DFT results

At the DD-r2SCAN level, Sb on Ga's site in zinc-blende GaP in F-43m (in its lowest form at each charge) (remark: not checked against measurements) shows a diagonal component of the isotropic elastic dipole tensor, P_11 = P_22 = P_33 (charge state +2, E_F at VBM, positive for lattice expansion) of 7.7 eV.
At the DD-r2SCAN level, Hg on Ga's site in zinc-blende GaAs in F-43m (in its lowest form at each charge) shows a diagonal component of the isotropic elastic dipole tensor, P_11 = P_22 = P_33 (charge state -1, E_F at VBM, positive for lattice expansion) of 4.5 eV.